Cs4Fe3F10 (Cmce, orthorhombic) by r²SCAN+U → theoretical band gap Eg 3.13 eV